Within mBEEF, Ti2Rh (space group I4/mmm) is found to have a volume of 15.1 Å³/atom.

RhRbSe₂ (space group R3m) was studied in TASK, where its hole mass (harmonic mean over directions) equals 1.226 m_e.

Within HSE06, LaInSeS (space group Pm) is found to have a density of 5.940 g/cm³, a mean distance to the nearest neighbour of 2.757 Å, a lattice constant a of 4.147 Å, a lattice constant b of 4.388 Å, a lattice constant c of 5.927 Å and a β of the conventional cell of 109.0 °.

AgGdTe₂ (space group P4̄2₁m) was studied in r²SCANh, where its volume equals 30.6 Å³/atom.